Calculated properties

- Ga2NAs (R3m): DFT (PBE) a-axis length 3.634 Å, cell parameter along the c axis 18.29 Å, mass per unit volume 5.441 g/cm3, average distance from each atom to its closest neighbor 2.118 Å